We ran r2SCAN on S substituting for Sc at the Al<sub>3</sub>Sc(111)/Ti-terminated TiN(111) coincidence interface (areal solute density 1/0.87 nm⁻², commensurate 1:4 surface cells, θ = 0°, ε(TiN) = -3.4%, -3.4%) (remark: not checked against measurements; an idealized interface, with no sites tried inside the TiN; the conductor would break within itself first) and found that its ΔE<sub>seg</sub> (substitutional site in bulk Al<sub>3</sub>Sc → TiN fracture surface, < 0 if bound) is -3.72 eV.
When Sc-site Al at the commensurate Al<sub>3</sub>Sc(111)/TaN(0001) heterointerface, with TaN in the WC structure type and N-terminated (one antisite atom per 0.87 nm², 1:4 coincidence of surface cells, 0° rotation, TaN strained by -1.6% and -1.6%) is calculated with r2SCAN (remark: not checked against measurements; an idealized interface, with no sites tried inside the TaN; the conductor would break within itself first; the fracture surfaces are metastable), the ΔE<sub>seg</sub>^s, bulk Al<sub>3</sub>Sc substitutional site → Al<sub>3</sub>Sc fracture surface, antisite atom (negative if segregation is favored) is -0.89 eV.